DFT results

When the (11-20) surface of Rb2KRhCl6 [P-3m1] (10.5 Å film) is calculated with DFT-HSE06, the theoretical band-gap energy is 3.24 eV.
When La6AlTe2 [P-62m, no. 189] is calculated with DFT-HSE06, the theoretical band-gap energy is 0.00 eV.